First-principles data

| Formula | Space group | System | Method | Remark | Result |
|---|---|---|---|---|---|
| Sn4SeS7 | - | 2D sheet | DFT (PBEsol) | doubtful | VBM depth below vacuum 6.5 eV |
| Rb2VNbO6 | #225 | - | GW (G0W0@PBE) | - | calculated energy band gap 1.1 eV |
| YSc4InN6 | #99 | - | MACE-MPA-0 (machine-learned potential) | - | bulk modulus K 172 GPa |
| Ca2BiTaO6 | P4/mmm | on the lattice of Sr2BiTaO6 | DFT (PBEsol) | - | density of states N(E) averaged over approximately E_F ± 0.2 eV 0.089 states/eV per atom |
| TaMoC2 | C2/m | - | MACE-MPA-0 (machine-learned potential) | without LO-TO splitting | highest Γ-point phonon frequency 663 cm-1 |
| Li2BiSbO6 | P4/m | at 3 GPa | DFT (PBE) | - | cell volume per atom 12 Å³ per atom |
| LaBi | Fm-3m | on the lattice of LaSb | DFT (PBE) | - | density of states N(E) averaged over approximately E_F ± 0.2 eV 0.149 states/eV per atom; G_H 28.78 GPa; Young's modulus E in the Hill approximation 74.22 GPa; C11 145.3 GPa; C12 15.49 GPa; C44 15.50 GPa |
| HfSnS4 | P-3m1 | at 0.5 GPa | LDA+SOC | - | directionally averaged hole effective mass (harmonic mean) 0.625 m₀ |
| OsSbSe | #14 | ε_biax = +2.4% in the (001) plane, all other strains zero | PW91 | doubtful | directionally averaged hole effective mass (harmonic mean) 1.150 m₀ |
| PbAs2S2Te2 | R-3m | - | DFT-LDA | - | bulk modulus K 51 GPa |
| Ti3Hf2C2N3 | #44 | under biaxial strain of +1% in the (001) plane | MACE-MPA-0 (machine-learned potential) | - | cell volume per atom 11 Å³ per atom |
| tetragonal Ruddlesden-Popper Sr3Hf2O7 | I4/mmm | - | r2SCAN meta-GGA | - | directionally averaged hole effective mass (harmonic mean) 1.394 m₀ |
| double perovskite Cs2AgAsCl6 | Fm-3m | - | SevenNet-0 (machine-learned potential) | without LO-TO splitting | highest Γ-point phonon frequency 253 cm-1 |
| NiCoPt6 | P4mm | - | SevenNet-l3i5 (machine-learned potential) | not the ground state | E_f -0.1 eV/atom |
| Pb2CGe | #156 | - | DFT (PBEsol) | - | ρ 8.439 g/cc; average nearest-neighbor distance ⟨d_NN⟩ 2.416 Å; a 4.022 Å; c-axis length 7.011 Å; mean first-shell distance at the Pb site 2.381 Å |
| NiMo | #10 | - | SevenNet-l3i5 (machine-learned potential) | - | bulk modulus K 238 GPa |
| GeSi2 | #12 | ε_biax = -4.5% in the (001) plane, all other strains zero | GFN1-xTB (tight binding) | - | calculated energy band gap 0.0 eV |
| SnZnO2 | #166 | at p = 12 GPa | HSEsol | - | calculated energy band gap 0.0 eV |
| Ti3Co3Ge2Si | P-6 | - | MS2 | - | density of states N(E) averaged over approximately E_F ± 0.2 eV 0.642 states/eV per atom |
| YScGaN3 | #12 | - | DFT (PBE) | - | directionally averaged hole effective mass (harmonic mean) 0.429 m₀ |
| MgZn2O3 | Imm2 | +1.2% uniaxial strain along [001] | DFT (PBEsol) | - | E_strained − E_unstrained 0.273 meV atom⁻¹; uniaxial stress (+ tensile, − compressive) 0.681 GPa |
| Ga2BAsSb2 | #156 | - | DFT (PBEsol) | - | E_f 0.1 eV/atom |
| La2Lu2N3F3 | #6 | under biaxial strain of +1% in the (001) plane | HSEsol | - | calculated energy band gap 2.2 eV |
| Hf4Al2CN | #164 | - | SCAN | - | density of states N(E) averaged over approximately E_F ± 0.2 eV 0.334 states/eV per atom |